First-principles data

formula	system	theory	remark	average surface M–O_4c bond length [Å]	average q_Bader of surface O bound to 4 cations [e]
slab model of the antipolar orthorhombic Pbca HfO2 (010) surface (free-standing, 6 cation layers)	indexed on a 10.0 × 5.2 × 5.0 Å cell, at -1.5% biaxial strain, bare	r2SCAN+rVV10	not checked against measurements	2.20	-1.33